Calculations on Al₂S₃ (aluminum sulfide) (No. 109) with mBJ+SOC yield a hole mass (harmonic mean over directions) of 1.105 m_e. With r2SCAN+D3(BJ), we obtain for C10H10O4Te2 (P-1) (at 1.5 GPa) a hole mass (harmonic mean over directions) of 0.958 m_e. With r2SCAN, we obtain for Ag2Al2S3Te (C2) (remark: doubtful) a hole mass (harmonic mean over directions) of 1.373 m_e. Calculations on Ga₂S₃ (gallium(III) sulfide) (No. 109) (uniaxially strained by -2% along [001]) with PBEsol yield a hole mass (harmonic mean over directions) of 0.595 m_e, an energy relative to the unstrained cell of 1.783 meV/atom and a uniaxial stress, positive in tension of -0.977 GPa.